Computed values

[HSE06 ΔSCF on r2SCAN+rVV10 geometries] bare β-Si3N4(0001), surface Si atom (bonded to 3 N, and to O of the adsorbate; 0.2 Å below the adsorbate-free surface's top heavy atom; one of 2 alike) beside reacted hexafluoroacetylacetone (enol) (split into C5HF6O2 (on N and Si) and H (on N)), coverage 0.67 per nm² (remark: its lab check passed, but had no case like this; the surface is metastable, as it has a lower form; other products may be lower): Si 2p3/2 BE (vs. E_vac of the adsorbate-free surface, one-point calibration to experiment) = 107.66 eV, Si 2p3/2 binding energy shift relative to the substrate peak = 0.85 eV
[r²SCAN] Σ59 (553)[1-10] symmetric tilt grain boundary in rock-salt TiN (remark: not checked against measurements): work of separation into two free surfaces = 3.44 J/m²
[harmonic transition-state theory on RPBE//rev-vdW-DF2] reaction Rh(EtCp)(cod)* → Rh(cyclo[CH2CH2CHCHCH2CHCHCH])(EtCp)* + H* on Rh(211), cod: 1,5-cyclooctadiene (remark: an adsorbate's ring lies on the surface, and has nearly left its metal; the reactant is unbound in this method, so this means little): log10 k_fwd (s⁻¹) at 200 °C = 8.9, log10 k_fwd (s⁻¹) at 300 °C = 9.7, log10 k_fwd (s⁻¹) at 400 °C = 10.2
[rev-vdW-DF2] Q³ α-cristobalite SiO2(101) surface (4.9 SiOH nm⁻²), band of the O-H stretch of weakly hydrogen-bonded OH bonded to Si (the lower in wavenumber of 2 such; 2 modes per cell) at the reacting site before the step O-SiMe3* + Sn(NMe2)4 → O-Sn(NMe2)3* + SiMe3(NMe2) (earlier: SiMe3(NMe2) binds at O-H and loses NMe2 as HNMe2), cell area 1.6 nm² (remark: not checked against measurements): infrared intensity per cell for polarization perpendicular to the surface = 28 km/mol
[transition-state theory with Eckart tunneling on CCSD(T)//ωB97X-D3(BJ)] protonolysis reaction SiBr3Cl(g) + HCl(g) → SiBr2Cl2(g) + HBr(g) (remark: the same calculation in ωB97M-V missed its lab check on rates; its basis overbinds saddles with such heavy atoms, so the barrier is probably too low): decadic logarithm of the reaction rate constant in cm³ per molecule per second at 100 °C in the high-pressure limit = -37.8, decadic logarithm of the reaction rate constant in cm³ per molecule per second at 200 °C in the high-pressure limit = -32.6, decadic logarithm of the reaction rate constant in cm³ per molecule per second at 300 °C in the high-pressure limit = -29.2, decadic logarithm of the reaction rate constant in cm³ per molecule per second at 400 °C in the high-pressure limit = -26.7
[rev-vdW-DF2] atomic I adsorbed on Si-terminated tetragonal MoSi2(112) precovered with 3.6 (Cp) per nm², 1.65 nm² cell (remark: this method missed its lab check on clean surfaces; the search may have missed a lower arrangement of the layer; the clean surface's cell may differ in width): E_ads − E_ads(clean surface), positive if weaker = 0.60 eV
[r²SCAN] cobalt substituted on a Ti site at the CSL interface between C54-type TiSi2(001) and Si-terminated 3C-SiC(111), one solute atom per 0.59 nm², matched at 3:7 surface cells, rotated by 10.7°, SiC strained by 1.6% and 1%, with a the shortest axis and c the longest (remark: this method missed its lab check; an idealized interface, with no sites tried inside the SiC): solute-induced change in the work of separation per solute atom in the Rice-Wang model, solute on the TiSi2 side after fracture (negative = embrittling) = -0.17 eV, change in Griffith work of interfacial separation due to the solute, per unit area, solute on the TiSi2 free surface after cleavage = -0.05 J/m²
[HSE06 ΔSCF on r2SCAN+rVV10 geometries] pristine monoclinic ZrO2(-111), C atom (in C4H10N; bonded to 2 H, N and C; one of 2 alike) of reacted Ta(NtBu)(NEt2)3 (split into C12H29N3Ta (on O and Zr) and C4H10N (on Zr)), adsorbed at an areal density of 0.56/nm² (remark: its lab check passed, but had no case like this; other products may be lower): C 1s BE (vs. E_vac of the adsorbate-free surface, one-point calibration to experiment) = 290.18 eV
[PW6B95-D3(BJ)//ωB97X-D3(BJ)] gas-phase ligand exchange Co(Me-amd)2 + Al(CH3)3 → Co(Me-amd)(CH3) + Al(Me-amd)(CH3)2, Me-amd: N,N'-dimethylacetamidinate (remark: not checked against measurements): transition-state enthalpy (298 K, quartet, step 1 of 2) relative to infinitely separated reactants = -108.4 kJ mol⁻¹
[rev-vdW-DF2] CHCCHCHC* → CHCCH* + CHC* on the N-terminated ε-TaN(10-11) surface (remark: this method missed its lab check; the barrier may be far too high, as the path may not begin at the reactant's lowest pose): Ea from the adsorbed reactant = 1.01 eV
[r2SCAN-D4//ωB97X-D3(BJ)] homogeneous gas reaction Al(CH3)2Cl + SiHCl → Al(SiHClCH3)(CH3)Cl (bond insertion): heat of reaction ΔH at 298 K = -203.8 kJ mol⁻¹
[PBEsol] 2-atom Ti cluster on hydroxylated α-Al2O3(0001), with 15.3 bridging OH per nm², best structure found, including reacted configurations (remark: the same calculation in r2SCAN+rVV10 missed its lab check; includes the adatoms' reaction with the surface's H; it reacts with the surface, and a lower structure may well be missing): energy released per atom when isolated adatoms aggregate into the cluster (positive if exothermic) = -1.54 eV
[rev-vdW-DF2] aminated monoclinic HfO2(001), with 3.8 bridging NH2 and 3.8 bridging OH per nm², band of the symmetric C-H stretch of CH3 bonded to Si (3 modes per cell) at the reacting site after the step N-H* + SiMe3(NMe2) → N-SiMe3* + HNMe2, 1.1 nm² cell (remark: such values missed their lab check in r2SCAN+rVV10; the product may have lower forms): intensity-weighted ⟨ν̃_harm⟩ = 2923 cm^-1
[G0W0@ωB97X-D3(BJ)//ωB97X-D3(BJ)] gaseous AsO2I, name: iododioxoarsenic (remark: not checked against measurements): binding energy of occupied level 10, counted from the highest, with levels of like energy grouped = 23.3 eV, binding energy of occupied level 11, counted from the highest, with levels of like energy grouped = 29.6 eV, binding energy of occupied level 12, counted from the highest, with levels of like energy grouped = 31.0 eV
[r²SCAN] amorphous In-Ga-Zn-O (In:Ga:Zn = 5:1:3), O atom (bonded to 2 In and 2 Zn; 3.39 Å from the defect) at an O vacancy holding two H (charge 0; as two H on metals; the missing O was bonded to 2 In, 1 Ga and 1 Zn; nearest metals Zn at 2.1 Å, Ga at 2.1 Å, In at 2.2 Å, In at 2.3 Å and In at 3.4 Å) (remark: not checked against measurements; a learned potential made the glass; with the core hole its sign may differ): initial-state contribution to the O 1s binding energy shift from the average over O atoms in the defect-free film = 0.29 eV, initial-state ΔBE(O 1s) vs. the same atom without the defect = 0.05 eV
[r2SCAN-D4/SMD//B3LYP-D4] silicon nitride wet-etch step in which water, aided by H2SO4, cleaves the Si-N bond of the model cluster Si(OH)3-NHSiH3 in aqueous solution, explicit solvation by 3 extra waters, 1 molar etchant in preassociated form, associative channel (remark: this method missed its lab check; ωB97M-V's Si-N barriers are far below those from measured etch rates): effective activation Gibbs energy at 25 °C (maximum rise above the lowest preceding minimum, reactants included) = 20.5 kJ mol⁻¹, base-10 logarithm of the per-bond Eyring rate in s⁻¹ at 25 °C and a pre-associated etchant concentration of 1 mol L⁻¹ = 9.2